Calculated properties

CH2C(C)C(CH)CH2* dissociation to CH2C(C)C(C)CH2* + H* at the (10-15) surface of ruthenium by optB88-vdW//rev-vdW-DF2 (remark: the same calculation in rev-vdW-DF2 missed its lab check) -> activation barrier from the adsorbed reactant 0.42 eV
the reaction Al(CH3)2Br* → Al(CH3)2* + Br* on Mo(321) by r2SCAN+rVV10//rev-vdW-DF2 (remark: the same calculation in rev-vdW-DF2 missed its lab check; the barrier may be too low, as DFT didn't follow the whole path) -> activation barrier from the adsorbed reactant 0.19 eV, energy of the transition state relative to the gas-phase reactant -3.10 eV